First-principles data

r2SCAN meta-GGA predicts that RhH in Fm-3m has a max. atomic moment of 0.63 Bohr magnetons, a saturation magnetization of 0.52 T, a spin polarization ratio at the Fermi energy (absolute value) of 43 % and an energy gain of the FM state over the most stable alternative spin configuration of 35 meV per magnetic atom. r2SCAN meta-GGA gives Tc4CoGe3 in P4/mmm (remark: the magnetic order is undecided) a max. atomic moment of 1.07 Bohr magnetons, a saturation magnetization of 0.00 T, a spin polarization ratio at the Fermi energy (absolute value) of 0.0 % and an energy gain of the FM state over the most stable alternative spin configuration of -0.5 meV per magnetic atom. r2SCAN meta-GGA gives arsenopyrite-type FeAsTe a max. atomic moment of 0.97 Bohr magnetons, a saturation magnetization of 0.00 T and an energy gain of the FM state over the most stable alternative spin configuration of -33 meV per magnetic atom. r2SCAN meta-GGA predicts that Rh₃Fe in P6₃/mmc, #194 (remark: the magnetic order is undecided) has a max. atomic moment of 3.40 Bohr magnetons, a saturation magnetization of 0.00 T, a spin polarization ratio at the Fermi energy (absolute value) of 0.0 % and an energy gain of the FM state over the most stable alternative spin configuration of -3 meV per magnetic atom. r2SCAN meta-GGA predicts that CrSiAs in C2/m, #12 (remark: the magnetic order is undecided) has a max. atomic moment of 0.66 Bohr magnetons, a saturation magnetization of 0.14 T, a spin polarization ratio at the Fermi energy (absolute value) of 24 % and an energy gain of the FM state over the most stable alternative spin configuration of 2 meV per magnetic atom. r²SCAN+rVV10 gives Nb₂PTe₂ in P6₃/mmc, #194 a max. atomic moment of 0.13 Bohr magnetons, a saturation magnetization of 0.04 T, a spin polarization ratio at the Fermi energy (absolute value) of 36 % and an energy gain of the FM state over the most stable alternative spin configuration of 0.0 meV per magnetic atom. r²SCAN+rVV10 gives Th₃Pa₂SiBi₃ in P6₃/mcm, #193 a max. atomic moment of 0.83 Bohr magnetons, a saturation magnetization of 0.10 T, a spin polarization ratio at the Fermi energy (absolute value) of 6 % and an energy gain of the FM state over the most stable alternative spin configuration of 4.9 meV per magnetic atom. r²SCAN+U predicts that K2NaCrF6 in Fm-3m (remark: the magnetic order is undecided) has a max. atomic moment of 2.40 Bohr magnetons, a saturation magnetization of 0.25 T and an energy gain of the FM state over the most stable alternative spin configuration of 0.0 meV per magnetic atom. r²SCAN+rVV10 predicts that CdMnSe2 in P-4m2 has a max. atomic moment of 4.24 Bohr magnetons, a saturation magnetization of 0.00 T and an energy gain of the FM state over the most stable alternative spin configuration of -78 meV per magnetic atom. r2SCAN meta-GGA predicts that ZnRb₂F₆ in Fm3̄m, #225 has a max. atomic moment of 0.44 Bohr magnetons, a saturation magnetization of 0.00 T and an energy gain of the FM state over the most stable alternative spin configuration of -3 meV per magnetic atom. r2SCAN meta-GGA predicts that NaFe2As2 in I4/mmm has a max. atomic moment of 2.88 Bohr magnetons, a saturation magnetization of 0.00 T and a spin polarization ratio at the Fermi energy (absolute value) of 0.0 %. r2SCAN meta-GGA predicts that full-Heusler AlMnCo₂ has a max. atomic moment of 2.86 Bohr magnetons, a saturation magnetization of 1.06 T, a spin polarization ratio at the Fermi energy (absolute value) of 37 % and an energy gain of the FM state over the most stable alternative spin configuration of 40 meV per magnetic atom. In the lab, it shows a saturation magnetisation of 0.988 T (bulk).